rev-vdW-DF2 gives the reaction NH3* + O* → NH2* + OH* on Si-terminated tetragonal MoSi2(112) (remark: the surface itself rearranges; the barrier may be too low, as DFT didn't follow the whole path) a N-H bond length in the transition state (breaking bond) of 1.48 angstrom, a d(H–O) at the transition state for the incipient bond of 1.12 angstrom, a TS imaginary mode frequency with a frozen slab (absolute value) of 347 cm^-1, a Q_ads^TS (Bader, net) of -1.62 e and a ZPE correction to the forward barrier of -0.12 eV.
r2SCAN+rVV10 on rescaled r2SCAN geometries predicts that an interstitial fluorine atom in wolfram (W) [Pm-3n, cubic] (most stable site, F next to 5 W, F taken from F2 gas) (remark: not checked against measurements) has a heat of solution without zero-point correction of 1.93 eV and a ZPE-corrected solution energy (ZPE from r2SCAN) of 1.98 eV.
ωB97X-D3(BJ) gives the gas-phase insertion NbI5 + SiH2 → Nb(SiH2I)I4 (remark: the bond is only partly broken in the product) a S(products) − S(reactants) at 298 K and 1 bar of -165.7 J/(mol K) and a ΔZPE_rxn of 17.5 kJ/mol.
HSE gives an interstitial magnesium atom in ordered Hf0.5Zr0.5O2 [Cmmm, orthorhombic] (remark: this charge state isn't settled) a shortest Mg–O bond length, q = +2 of 1.91 angstrom and a shortest Mg–O bond length, q = -1 of 1.89 angstrom.
transition-state theory on optB88-vdW//r2SCAN+rVV10 predicts that the reaction O-[C3H9Si]* + Hf(OtBu)4 → O-Hf(OtBu)3* + [C3H9Si]OtBu (Hf(OtBu)4 = tetrakis(tert-butoxo)hafnium) at a full inhibitor layer of (dimethylamino)trimethylsilane (bound by SiMe3(NMe2) + H* → SiC3H9* + C2H7N; 2.8 per nm²), less one molecule per cell, on amorphous SiO2 with 4.1×10¹⁴ OH/cm² (1.45 nm² cell, gas at 10 Pa) (remark: not checked against measurements; one patch of a glass that a learned potential made; the slab has a lower form; with estimated vibrations) has a log10 of the rate constant from the adsorbed state in s⁻¹ at 250 °C of -18.7.
r2SCAN+rVV10 predicts that 1-hexene adsorbed on amorphous Si3N4 with surface densities of 4.3 NH2 and 4.3 NH per nm² (1.16 nm² cell) (remark: one patch of a glass that a learned potential made; the slab has a lower form) has a dipole moment change per cell upon adsorption (positive end outward = positive) of -0.07 e Å, a zero-point energy correction to the adsorption energy of 0.02 eV and an adsorption entropy from harmonic vibrational frequencies at 250 °C and 1 bar of -164 J/(mol K).
rev-vdW-DF2 gives B2/CoAl(110) with mixed Al/Co termination (remark: the surface itself rearranges) a total net Bader charge summed over the adsorbate atoms of -1.87 e, a work function change upon adsorption at one adsorbate per 0.91 nm² of -0.24 eV and an ω_max of the adsorbate (harmonic) of 846 cm^-1.
RPBE//rev-vdW-DF2 gives adsorbed layer of C atoms on Rh(211) (1.07 nm² cell) an average formation energy per adsorbate at a coverage of 0.9 nm⁻², relative to gas-phase CH4 and H2 of 1.34 eV and an average formation energy per adsorbate at a coverage of 3.7 nm⁻², relative to gas-phase CH4 and H2 of 1.57 eV.
r²SCAN gives zinc-site phosphorus in wurtzite zinc monoxide [P63mc, hexagonal] (charge +3) a mean Bader charge on 4 O atoms at 1.6 Å from the defect centre of -1.49 e, an atoms-in-molecules (AIM) charge of one oxygen atom 3.3 Å from the defect's center of -1.26 e and a mean Bader charge on 10 Zn atoms at 3.3 Å from the defect centre of 1.28 e.
optB88-vdW//rev-vdW-DF2 predicts that NH3/Ru(0001) with 1.3 EtCp nm⁻² preadsorbed (1.59 nm² cell) (remark: the same calculation in rev-vdW-DF2 missed its lab check on clean surfaces; the clean surface's cell may differ in width) has a shift in adsorption energy vs. the clean surface (positive if weaker) of 0.18 eV.
harmonic transition-state theory on RPBE//rev-vdW-DF2 gives dissociation of adsorbed SiCl3I into SiCl2I* and Cl* on Si-terminated NbSi2(10-12) (remark: further bonds break past the saddle) a log10 of the reverse rate constant in s⁻¹ at 300 °C, per site at unit coverages of -0.6 and a base-10 logarithm of the reactive sticking coefficient at 300 °C of -12.0.
r2SCAN+rVV10 predicts that a rutile (100) TiO2/ZrO2 SL (2 and 2 cation planes in turn, stress-free, space group Pc, the ideal rutile cell's axes) (remark: not checked against measurements; undoped rutile TiO2 comes out much too soft) has a polar displacement parallel to a averaged over titanium sites of 0.000 angstrom, a mean Ti polar displacement along the b axis of 0.008 angstrom and a mean Ti polar displacement ⟨u_c⟩ of 0.223 angstrom.
PBEsol on r2SCAN+rVV10 geometries gives a (111) superlattice of perovskite SrTiO3 and LaScO3 (1 and 1 cation planes in turn, stress-free, space group Pc, pseudocubic axes a ≤ b ≤ c) (remark: not checked against measurements) an avg. Sr Born effective charge (BEC, aa component) of 2.45 e, a mean Born charge of strontium in the b direction of 2.54 e, a mean cc component of the Born effective charge tensor of Sr of 2.54 e, an avg. La Born effective charge (BEC, aa component) of 4.18 e, a mean Born charge of lanthanum in the b direction of 4.32 e and a mean cc component of the Born effective charge tensor of La of 4.32 e.
rev-vdW-DF2//r2SCAN+rVV10 predicts that the reaction Mg* + 2 HCl(g) + 2 CO(g) → Mg vacancy holding 2 H + MgCl2(CO)2(g) at a top Mg atom (originally bonded to 5 O) on pristine MgO(100) surface (1.41 nm² cell) (remark: not checked against measurements) has an overall reaction energy, normalized per atom removed of 0.22 eV.
r²SCAN predicts that boron replacing silicon at the Shockley partial of 30° character in elemental silicon (Si) [Fd-3m, cubic] (Burgers vector 1/6⟨112⟩, line along ⟨110⟩, glide plane (111), core structure: glide set, with its core atoms paired along the line, one defect per 15.4 Å of line) (remark: this method missed its lab check) has a dislocation binding energy for a Fermi level 0.14 eV above the valence band maximum, positive if attractive of 0.25 eV and a dislocation binding energy for a Fermi level 0.73 eV above the valence band maximum, positive if attractive of 0.25 eV.
r2SCAN + Boltzmann transport with a constant relaxation time gives Ca3Ag8 [Im-3m, cubic] (r2SCAN structure) (remark: this method missed its lab check on Hall coefficients for a constant mean free path) an ordinary R_H (295 K, B → 0) of -4.07 ×10⁻¹⁰ m³/C.